Calculated properties

| crystal | space group | case | method | remark | result |
|---|---|---|---|---|---|
| NbCo2B2 | I4/mmm | - | r²SCAN | - | electronic density of states near the Fermi level (within about 0.2 eV) 0.547 states/eV per atom; direction-averaged Drude plasma frequency 5.441 eV; unscreened plasma energy in the basal plane 4.446 eV; Drude plasma frequency for light polarized along c 7.020 eV; direction-averaged ρλ 7.953 10⁻¹⁶ Ω m²; resistivity–mean free path product in the basal plane 10.48 10⁻¹⁶ Ω m² |
| tetragonal Au3GaBi2 | I4/mmm, tetragonal | same cell size and shape as Au3SnBi2 | PBEsol | without LO-TO splitting | ω_max(Γ) 170 cm⁻¹ |
| Cd7S3SeTe3 | R3m | - | r²SCAN | - | reciprocal of the direction-averaged inverse hole effective mass 0.263 m0 |
| rhombohedral NaRhO2 | R3m, rhombohedral | - | r²SCAN | - | formation enthalpy -1.34 eV per atom |
| La3SbBiAs | C2/c | - | r²SCAN | - | unit-cell parameter a 7.956 Å; lattice parameter b 13.74 Å; c-axis lattice parameter 7.904 Å; density 6.700 g/cc; mean nearest-neighbour (NN) spacing 3.179 Å; β (conventional cell) 109.3 deg |
| trigonal PdAg2 | P-3m1, trigonal | same cell size and shape as PdZn2 | PBEsol | - | electronic density of states near the Fermi level (within about 0.2 eV) 0.326 states/eV per atom; average v_F 8.831 10⁵ m/s |
| tetragonal SrRhCoAs2 | I-4m2, tetragonal | - | r²SCAN | - | electronic density of states near the Fermi level (within about 0.4 eV) 0.710 states/eV per atom |
| CaLa2CoNi | Pm | - | HSE06 | - | calculated E_gap 0.00 eV |
| tetragonal Cu2Bi2O2SSe | P4mm, tetragonal | ε_[001] = -2.4%, uniaxial | r²SCAN+D3(BJ) | - | lowest ω_opt(Γ) (< 0 if imaginary) 49.46 cm⁻¹ |
| hexagonal La2Zn2I | P-6m2, hexagonal | - | r²SCAN | - | resistivity ρ at 300 K 147.0 μΩ·cm |
| cubic Fr2AgGaF6 | Fm-3m, cubic | - | r²SCAN | doubtful | reciprocal of the direction-averaged inverse hole effective mass 2.462 m0 |
| tetragonal platinum monosulfide | - | - | PET-OMAD-S (machine-learned potential) | without LO-TO splitting | ω_max(Γ) 460 cm⁻¹ |